We ran r2SCAN+rVV10 on interfacial Sn in the Ru(0001)/two-layer graphene coincidence supercell (one solute atom per 0.82 nm², matched at 13:16 surface cells, rotated by 13.9°, graphene strained by -1% and -1%) (remark: the same calculation in r2SCAN missed its lab check; an idealized interface, with no sites tried inside the graphene) and found that its Rice–Wang ΔW_sep per solute atom (solute on the graphene fracture surface, < 0 if embrittling) is 3.83 eV and its ΔW_sep per area, solute on the graphene fracture surface is 0.75 J/m2. We ran r2SCAN meta-GGA on Cl_C–Va_Si in 4H-SiC (on the hexagonal site of C and the quasi-cubic site of Si, net spin 1 μB at charge 0 and 0 μB at charge -1) (remark: such barriers missed their lab check, and real ones can be far lower) and found that its classical electron capture barrier at charge 0 from the configuration coordinate diagram is 0.34 eV, its Marcus electron-capture barrier, q = 0 is 0.44 eV and its ΔE_b for h⁺ capture (Marcus), initial charge state -1 is 1.29 eV. We ran r2SCAN on HSE06 geometries on Sr on La's site next to Y on La's site in hexagonal La2O3 [P-3m1] (charge 0, spin 1/2, about C1 symmetry, nucleus: La with 7 O at 2.32 to 2.85 Å, 2.85 Å from the atom with the most spin) (remark: a lower, rearranged state exists) and found that its N↑ − N↓ in the atom's Voronoi cell is 0.005 electrons. When the band of the rock of CH3 bonded to N (the 2nd highest in wavenumber of 3 such; one mode per cell) at the reacting site after the step SiMe3(NMe2) → SiMe3* + NMe2* on W(110)-(2×1)-O surface, 0.5 ML O in threefold hollows (1.1 nm² cell) is calculated with rev-vdW-DF2 (remark: not checked against measurements; the product may have lower forms), the IR band intensity per simulation cell (electric field along the surface normal) is 0.4 km/mol. When the removal of one surface atom as SiF4(g) on CoSi2(111) (Si/Co/Si trilayer termination) + 3.6 F/nm² (adsorbed on the bare surface) (1.10 nm² cell) is calculated with RPBE//r2SCAN+rVV10 (remark: not checked against measurements; an upper bound), the removal energy at the easiest site found, with any ligands taken from the surface is 0.39 eV. When interstitial Br in IrAl [Pm-3m] (most stable site, Br next to 2 Al and 4 Ir) is calculated with r2SCAN meta-GGA (remark: the real crystal is probably full of vacancies, unlike this ideal one; rough, from a coarse k-mesh), the trace of the relaxation volume tensor is 33.5 Å^3. When Cl_Se–O_Se in 2H-WSe2 (2H polytype, at the measured lattice, charge +1, C3v symmetry, local vibrational mode: the 2nd highest of 4, 2-fold degenerate) is calculated with HSE06 hybrid DFT, the harmonic vibrational frequency is 514 cm^-1. When C_Si–Hf_Si in beta-Si3N4 [P6_3/m] (charge -1, spin 1/2, about Cs symmetry, nucleus: Si with 4 N at 1.69 to 1.73 Å, 2.68 Å from the atom with the most spin) is calculated with r2SCAN on HSE06 geometries (remark: the isotropic part lacks core polarization), the A_iso(²⁹Si) is -95.6 MHz and the ²⁹Si anisotropic HFCC A_aniso (A∥ = A_iso + 2A_aniso) is -5.62 MHz. When a stepped Ni(100) surface with a single Cu adatom at a close-packed step is calculated with transition-state theory on r2SCAN+rVV10 with RPBE's prefactor (remark: this method missed its lab check on barriers), the hopping rate per path for step descent at 25 °C is 2e-05 s⁻¹, the hopping rate per path for step descent at 100 °C is 0.058 s⁻¹, the hopping rate per path for step descent at 250 °C is 510 s⁻¹ and the hopping rate per path for step descent at 400 °C is 78000 s⁻¹. We ran harmonic transition-state theory on r2SCAN+rVV10//rev-vdW-DF2 on the step Mo((CH3)3CN)2(N(CH3)2)2* ⟶ Mo((CH3)3CN)2(CH3NCH2)(N(CH3)2)* + H* over Mo(321) bearing 5.4 × 10¹⁴ CH3 cm⁻² (1.67 nm² cell) (remark: the same calculation in rev-vdW-DF2 missed its lab check on clean surfaces' barriers; the barrier may be far too high, as the path may not begin at the reactant's lowest pose; the layer rearranges into a higher form than its reference, and a lower one may exist; the search may have missed a lower arrangement of the layer; may be too fast, as any rise to the separated fragments isn't counted) and found that its log10(reaction probability per collision from the gas) at 300 °C, site blocking by the layer ignored is -1.4. When the gas-phase dissociative electron attachment e⁻ + Y(NH2)(NEtMe)2 → Y(NH2)(NEtMe) + NEtMe⁻ is calculated with ωB97M-V//ωB97X-D3(BJ) (remark: not checked against measurements), the thermochemical onset at 0 K is 3.03 eV. We ran r2SCAN with HSE06 band edges on the point defect K_i in rhombohedral AlF3 (with the pure elements as reservoirs) (remark: a lower state may be missing; not checked against measurements) and found that its energy of defect formation with the Fermi level at the gap centre is -0.98 eV and its most stable charge state with the Fermi level at midgap is 1 e.